Task: estimate the PBEsol result for Fe2OSe [P4/mmm] (remark: not the ground state).
Answer: density of states within about 0.2 eV of the Fermi level 1.152 states/eV per atom, mean Fermi velocity 2.604 10⁵ m/s, spin polarisation near the Fermi level -52.31 % and largest spin moment on one atom 2.763 μB

Task: estimate the r2SCAN result for Ba3HfZr2O9 [#65].
Answer: calculated band gap 3.83 eV